DFT results

G0W0 with spin-orbit coupling run on ordered In₀.₅Al₀.₅Sb (space group P-4m2) finished: theoretical VBM–CBM gap = 1.08 eV
HSEsol run on ZnTaO₃ (space group P-31m) finished: magnetic moment per atom = 0.00 μ_B/atom
DFT-r2SCAN run on CaPd₂Au₃ (space group P6/mmm) finished: crystal density = 11.95 g/cm^3, energy relative to competing phases = 7 meV/atom, cohesive energy per atom = 3.90 eV atom⁻¹, DOS(E_F) = 0.26 per eV per atom
DFT-r2SCAN run on NiVTe₂ (space group P-3m1) finished: enthalpy of formation = -0.31 eV atom⁻¹
PBEsol, with the gap widened to HSE06's run on ScAlCO (space group P6₃mc) finished: ε_∞ (scissor-corrected to the HSE06 gap) = 6.8, static permittivity ε_s (HSE06-corrected band gap) = 20.8
Boltzmann equation in the hybrid HSE06 run on AgCuHgGeTe₄ (space group I-4), temperature: 300 finished: average fractional linewidth Γ/ω at T = 300 K from the HSE06 phonon BTE = 4.14 %
r²SCAN+rVV10 run on Pb4La2O7 (space group P-1) finished: enthalpy of formation = -2.24 eV atom⁻¹
anisotropic Eliashberg theory in r²SCAN run on Sc₂InS₄ (space group Fd-3m) finished: r2SCAN superconducting critical temperature from the anisotropic Eliashberg equations with any spin–orbit coupling (SOC) correction applied = 12.1 K
PBE0 run on pyrochlore Y₂Ti₂O₇ (space group Fd-3m) finished: theoretical VBM–CBM gap = 5.30 eV
DFT-r2SCAN run on ZrBi (space group Cmcm), (041) surface finished: work function = 4.15 eV
DFT-r2SCAN run on Ti₃CrAl₂ (space group P-3m1), spin-paired calculation finished: crystal density = 4.54 g/cm^3, cohesive energy per atom = 4.40 eV atom⁻¹, DOS(E_F) = 0.154 per eV per atom
DFT-r2SCAN run on Hf₂TcAl (space group P4/mmm) finished: crystal density = 11.15 g/cm^3, energy relative to competing phases = -7 meV/atom, cohesive energy per atom = 6.19 eV atom⁻¹, DOS(E_F) = 0.24 per eV per atom
r²SCAN+U run on Cu₂CoSiO₅ (space group C2/c), temperature: 300 (remark: without scattering by spins) finished: largest eigenvalue of κ_lat (r2SCAN+U, phonon BTE, T = 300 K) = 2.63 W/(m·K), average lattice thermal conductivity of the isotopically pure crystal at 300 K (BTE, r2SCAN+U) = 1.85 W/(m·K), r2SCAN+U phonon thermal conductivity in the a direction at 300 K from Boltzmann transport theory = 1.64 W/(m·K), r2SCAN+U phonon thermal conductivity in the b direction at 300 K from the Boltzmann transport equation = 1.30 W/(m·K), phonon thermal conductivity in the c direction at 300 K from the BTE with r2SCAN+U force constants = 2.57 W/(m·K)
a fit to the RPA's screening (on r²SCAN's bands) run on NaAlF4 (space group Cmcm) finished: range-separation parameter of the model dielectric function = 1.49 Å⁻¹
DFT-r2SCAN run on Sc₅P₄S (space group I4/m) finished: cell volume per atom = 18.6 Å^3/atom
DFT-HSE06 run on PbSnTe₂ (space group P4/mmm) finished: theoretical lowest direct bandgap = 0.28 eV